Computed values

We ran GGA-PBEsol on the band of the twist of CH2 bonded to two C (mixed with the twist of CH2 bonded to C and Si; one mode per cell) at the reacting site after the step O-H* + Si(nPr)Cl3 → O-Si(nPr)Cl2* + HCl on hydroxyl-terminated monoclinic HfO2(-111) with 2.3 terminal and 2.3 bridged OH per nm² (cell area 1.3 nm²) (remark: not checked against measurements; the product may have lower forms) and found that its infrared intensity (per cell, field normal to the surface) is 0.2 km/mol.

When the gas-phase dissociative electron attachment e⁻ + PMe2(NiPr2) → PMe2⁻ + NiPr2 is calculated with PBE0-D3(BJ)//ωB97X-D3(BJ) (remark: not checked against measurements), the thermochemical threshold energy at 0 K is 2.30 eV.

We ran RPBE//rev-vdW-DF2 on the splitting of adsorbed CHCHCHC into adsorbed CCHCHC and one hydrogen adatom on the silicon-terminated (10-11) plane of hexagonal MoSi2 (remark: the surface itself rearranges; a much lower path may exist) and found that its activation barrier from the adsorbed reactant is 1.17 eV.

When the recoil ejection of NH from the surface of initially bare β-Si3N4(10-10), then modified (added HF: 0.8 per nm²) (surface-normal impulse toward the vacuum on all of NH, linked to the slab by 2 N–Si bonds, its N located 2.06 Å below the uppermost atom, 1.32 nm² cell at 0 K) is calculated with r2SCAN molecular dynamics (remark: not checked against measurements), the outward kinetic energy left to the NH once it has escaped (estimated after a recoil of 9.198 eV) is 0.41 eV, the outward kinetic energy left to the NH once it has escaped (estimated after a recoil of 9.419 eV) is 0.79 eV and the outward kinetic energy left to the NH once it has escaped (estimated after a recoil of 10.13 eV) is 1.98 eV.

When 2H-MoSe2:Cl (P63/mmc, 6.25% Se-site substitution, [Cl] = 2.0×10²¹ cm⁻³) (bulk vdW solid, neutral dopant array, undoped-host lattice parameters from r2SCAN+rVV10, site point group 3m, SOC off) is calculated with r2SCAN on r2SCAN+rVV10 geometries (remark: not checked against measurements; another form is close in energy, and other methods may prefer it), the shift of the valence band edge on doping (aligned at the host's cores) is -0.061 eV, the spectral weight kept by the valence band edge is 97 %, the share of the valence band edge on Cl is 0.5 %, the spin splitting of the valence band edge (minority minus majority) is 0.078 eV, the shift of the conduction band edge on doping (aligned at the host's cores) is -0.069 eV and the spectral weight kept by the conduction band edge is 74 %.

We ran rev-vdW-DF2 on ZrSe2 with a parallel CdCl2 layer on top displaced halfway from AbC AbC to AbC BcA registry (site order bottom to top, uppercase = anion, coherently strained layers) (remark: not checked against measurements) and found that its electrostatic potential step (vacuum above minus below) is 54.8 mV.

We ran RPBE on r2SCAN geometries on Sn on N's site in VN in P-6m2 (rich limits set by the pure elements or spontaneous vacancies, ignoring other compounds) (remark: not checked against measurements) and found that its solution energy (V-rich, Sn from bulk Sn) is 9.64 eV and its solution energy (N-rich, Sn from bulk Sn) is 11.59 eV.

When a surface O atom (bonded to 3 In, and to Si of the adsorbate; 0.2 Å above the adsorbate-free surface's top heavy atom) beside reacted SiH2I2 (split into H2ISi (on O) and I (on In)) on clean bixbyite In2O3(111) surface (θ = 0.56 nm⁻²) is calculated with r2SCAN+rVV10 (remark: other products may be lower), the shortest bond length O-In is 2.37 Å, the longest bond length O-In is 2.44 Å and the bond length O-Si (to the adsorbate) is 1.62 Å.